DFT results

## 1L-NbOCl$_2$ in the NbOI$_2$-type phase, at -2% strain along the halogen-bridged axis with the other axis held, relaxed from a polar start
PBEsol results
remark: not checked against measurements
2D stress along the metal-oxygen chain axis (positive if tensile): -0.10 N/m
2D stress along the halogen-bridged axis (positive if tensile): -1.38 N/m